Simulation summary

Task: estimate the DFT-r2SCAN result for RbAlTiO₄ [Pnn2] (nonmagnetic calculation).
Answer: V/N 17.0 Å3/atom

Task: estimate the DFT-HSE06 result for KNbS₂ [P6₃/mmc].
Answer: calculated direct band gap 1.67 eV